compound, space group, system, theory, remark, magnetic moment per atom [μB per atom]
Co3Ni, P-6m2, "under biaxial strain of +1% in the (0001) plane, other dimensions fixed", DFT (LDA), -, 1.32
Mn2CoMg, F-43m, -, DFT (LDA), doubtful, 0.27
Fe2MnNi, Fm-3m, at the lattice parameters of Fe2MnPt, DFT-r2SCAN, -, 2.65
nickel fluoride, Pa-3, at the lattice parameters of PdF2, DFT-PBEsol, -, 0.67